DFT results

Compound & Space group & System & Functional & Remark & Defect formation energy [eV] \\
\hline
Mo1 Nb1 W6 & P4/mmm & neutral vacant molybdenum site, 32-site supercell, all Δμ = 0 relative to the elemental phases & HSE06 & doubtful: it includes the strain energy of another functional's geometry & 4.72 \\
C2 N2 Nb1 Ta3 & P3m1 & neutral vacant niobium site, 32-site supercell, all Δμ = 0 relative to the elemental phases & PBEsol & - & 3.61 \\
C2 P2 Ti1 V3 & P3m1 & neutral vacant phosphorus site (next to 3 Ti and 3 V), 32-site supercell, all Δμ = 0 relative to the elemental phases & HSE06 & doubtful: it includes the strain energy of another functional's geometry & 2.73 \\
In1 Pd2 Sr1 & P63/mmc & neutral vacant strontium site, 32-site supercell, all Δμ = 0 relative to the elemental phases & AM05 & doubtful: it includes the strain energy of another functional's geometry & 3.80 \\
In9 Mg2 Sr3 & C2/m & neutral boron interstitial defect, 28-site supercell, all Δμ = 0 relative to the elemental phases & HSE06 & doubtful: it includes the strain energy of another functional's geometry & 1.98 \\
C1 Zr2 & P-3m1 & neutral vacant carbon site, C-rich environment, 27 atoms per supercell & SevenNet-0 (machine-learned potential) & - & 2.08 \\
Ca4Al3Si & Pmm2 & neutral Ca vacancy (next to 3 Al and 4 Si), 32-atom cell, from the pure elements & r2SCAN & - & 2.66 \\
Br3 Cu2 Hg1 I1 & Cm & neutral vacant bromine site (site 2 of 2), 35-site supercell, all Δμ = 0 relative to the elemental phases & r²SCAN+D4 & doubtful: it includes the strain energy of another functional's geometry & 1.90 \\
hexagonal CsCdBr3 & - & neutral native cadmium interstitial, 30-site supercell, all Δμ = 0 relative to the elemental phases & PBEsol & - & 1.62 \\
Sr2ZnGa3Al4 & P-4m2 & neutral Ga-on-Al antisite (site 1 of 3), 40-atom cell, from the pure elements & BEEF-vdW & doubtful: it includes the strain energy of another functional's geometry & -0.06 \\
Ga2 In2 S3 Se3 & R3 & neutral copper interstitial defect, 40-site supercell, all Δμ = 0 relative to the elemental phases & PET-OMAD-S (machine-learned potential) & - & 0.26 \\
GaB4P4Sb & Imm2 & neutral B vacancy (site 2 of 4), 50-atom cell, from the pure elements & r2SCAN & - & 0.92 \\
Al3 W1 & Pmm2 & neutral tungsten antisite on the aluminum site (site 1 of 3), Al-rich environment, 32 atoms per supercell & r2SCAN & - & 1.52 \\
Mo3 S7 Se1 Ti1 & Pm & neutral vacant sulfur site (site 3 of 7), 24-site supercell, all Δμ = 0 relative to the elemental phases & r²SCAN+D3(BJ) & - & 2.60 \\
Ir1 Pt4 Sc5 & P4/mmm & neutral vacant scandium site (site 2 of 3), 40-site supercell, all Δμ = 0 relative to the elemental phases & PBEsol & doubtful & 2.89 \\
MgCd4Zn3O8 & P3m1 & neutral Cd interstitial, 48-atom cell, from the pure elements & HSE06 & doubtful: it includes the strain energy of another functional's geometry & 3.05 \\
Au1 Co4 Zr1 & F-43m & neutral vacant zirconium site, 24-site supercell, all Δμ = 0 relative to the elemental phases & WC & doubtful: it includes the strain energy of another functional's geometry & 5.35 \\
Hf1 Mo1 Rh1 Zr1 & P4mm & neutral vacant hafnium site, 32-site supercell, all Δμ = 0 relative to the elemental phases & r²SCAN+SOC & doubtful: it includes the strain energy of another functional's geometry & 4.45 \\
Pb6 S2 Se3 Te1 & P-1 & neutral vacant selenium site (site 2 of 2), 36-site supercell, all Δμ = 0 relative to the elemental phases & LDA & doubtful: it includes the strain energy of another functional's geometry & 2.38 \\
As1 Ca1 Mg1 P1 Sr1 & Cmc21 & neutral vacant calcium site, 60-site supercell, all Δμ = 0 relative to the elemental phases & r²SCAN+rVV10 & - & 4.68 \\
Cu1 Hg2 In1 Se4 & Cm & neutral vacant copper site, 32-site supercell, all Δμ = 0 relative to the elemental phases & OFR2 & doubtful: it includes the strain energy of another functional's geometry & 0.64 \\
N2 P1 Sn1 Zr4 & P-6m2 & neutral oxygen interstitial defect, 32-site supercell, all Δμ = 0 relative to the elemental phases & HSE06 & doubtful: it includes the strain energy of another functional's geometry & -2.30 \\
CaMg2Pd9 & P4/mmm & neutral Ca-on-Pd antisite (site 2 of 4), 24-atom cell, from the pure elements & SCAN & doubtful: it includes the strain energy of another functional's geometry & -0.71 \\
LiF2H & P63/mmc & neutral H vacancy, 32-atom cell, from the pure elements & HSE06 & - & 4.18 \\